Calculated properties

* Ba2Y2O4IBr (#99): MN12-SX calculated band gap 3.61 eV
* barium magnesium fluoride BaMgF2 (#166): PET-MAD-S 1.6 (machine-learned potential) volume 23.7 Å³/atom
* Bi6S2Te7 (#12), -3% (100) biaxial strain: GFN1-xTB (tight binding) energy relative to the unstrained cell 6.095 meV/atom, mean in-plane stress, positive in tension 0.106 GPa
* NiSn4 (P3121), on the lattice of IrSn4: r²SCAN density of states within about 0.4 eV of the Fermi level 0.425 states/eV per atom, shear modulus (Hill average) 26.04 GPa, Young's modulus (Hill average) 68.31 GPa, elastic constant C11 94.06 GPa, elastic constant C12 46.81 GPa, elastic constant C13 39.28 GPa